crystal & case & method & remark & result \\
\hline
gaseous MoO((CH3)3CNH)Cl2 & - & ωB97X-D3(BJ) & - & electric dipole moment 5.68 D \\
gaseous Hf(C8H16NO)4 (C8H16NO has SMILES CC(C)N=C([O-])C(C)(C)C) & from the crystal with space group Cc, 2 formula units per primitive cell, hypothetical packing copied from the Zr analogue & rev-vdW-DF2 & - & electric dipole moment 0.01 D; lowest harmonic wavenumber 21 cm^-1; average Hf–O bond length 2.191 angstrom; average Hf–N bond length 2.288 angstrom \\
gaseous V(SMe)4 & name: tetrakis(methanethiolato)vanadium & ωB97M-V without VV10//ωB97X-D3(BJ) & - & electric dipole moment 0.01 D \\
gaseous Cu(C2H5)(acac)I & acac: acetylacetonate & ωB97X-D3(BJ) & - & electric dipole moment 4.02 D \\
gaseous NiHBrCl2 & - & ωB97X-D3(BJ) & spin-contaminated; a species has a lower, rearranged form & electric dipole moment 0.53 D \\
gaseous Nb2(OiPr)8(OMe)2 & from the crystal with space group P-1, 1 formula unit per primitive cell, hypothetical packing copied from the Ta analogue & rev-vdW-DF2 & - & electric dipole moment 0.00 D; lowest harmonic wavenumber 22 cm^-1; average Nb–O bond length 1.998 angstrom; ⟨d(Nb–Nb)⟩ for bridged pairs 3.499 angstrom \\
gaseous VH(OEt)3 & name: triethoxohydridovanadium & ωB97M-V without VV10//ωB97X-D3(BJ) & - & electric dipole moment 1.32 D \\
gaseous Ti(N(CH3)2)2(NH2NH)Cp & - & ωB97X-D3(BJ) & - & electric dipole moment 2.54 D \\
gaseous HfH(CH3O)(MeCp)(CH3) & - & ωB97X-D3(BJ) & - & electric dipole moment 2.32 D \\
gaseous Y(SiHCl2)Cl2 & - & ωB97X-D3(BJ) & a species has a lower isomer & electric dipole moment 1.78 D \\
gaseous Ga2(tBu)4(CH5N2)2 (CH5N2 has SMILES C[N-]N) & from the crystal with space group P21/c, 2 formula units per primitive cell, hypothetical packing copied from the Al analogue, an ordered model of a disordered crystal & rev-vdW-DF2 & - & electric dipole moment 0.00 D; lowest harmonic wavenumber 31 cm^-1; average Ga–N bond length 2.031 angstrom; average Ga–C bond length 2.031 angstrom \\
gaseous Zr(CH3O)4 & - & ωB97X-D3(BJ) & - & electric dipole moment 0.01 D \\
gaseous triplet Cu(SiH2Cl)(hfac)Cl & hfac: hexafluoroacetylacetonate & ωB97X-D3(BJ) & a species has a lower, rearranged form; a species is a high-lying triplet, not what would really form & electric dipole moment 1.87 D \\
gaseous Ir(NH2NH)Cl2 & - & ωB97X-D3(BJ) & - & electric dipole moment 6.31 D \\
gaseous InFI2 & - & ωB97X-D3(BJ) & - & electric dipole moment 1.93 D \\
gaseous Pt(MeCp)F3 & - & ωB97X-D3(BJ) & - & electric dipole moment 10.79 D \\
gaseous MoCl5(OSiMe3) & name: pentachloro(trimethylsiloxo)molybdenum & ωB97M-V without VV10//ωB97X-D3(BJ) & - & electric dipole moment 5.66 D \\
gaseous W(N(CH3)2)Br4 & - & ωB97X-D3(BJ) & - & electric dipole moment 5.65 D \\
gaseous Ti(CH3)2Br2 & - & ωB97X-D3(BJ) & - & electric dipole moment 2.17 D \\
gaseous GeCl2(CH2CH3)2 & - & ωB97X-D3(BJ) & - & electric dipole moment 3.15 D \\
gaseous MoH(EtCp)2(OH) & - & ωB97X-D3(BJ) & - & electric dipole moment 1.63 D \\
gaseous CH3B(CH3)SiHClCH3 & - & ωB97X-D3(BJ) & - & electric dipole moment 2.50 D \\
gaseous WO(C2H5)2F2 & - & ωB97X-D3(BJ) & - & electric dipole moment 2.55 D \\
gaseous GeH2(CH3)2 & - & ωB97X-D3(BJ) & - & electric dipole moment 0.74 D \\